Computed values

1. GaAlTe3 [Cc]: the RPA on a reaction (on r2SCAN's orbitals, with some energies from r2SCAN+rVV10) (remark: with the correction of another form of a product) RPA energy released on O2 uptake 9.34 eV per molecule
2. InKTe2 [I4/mcm, #140]: the RPA on a reaction (on r2SCAN's orbitals, with some energies from r2SCAN+rVV10) (remark: with the correction of another form of a product) RPA energy released on O2 uptake 4.41 eV per molecule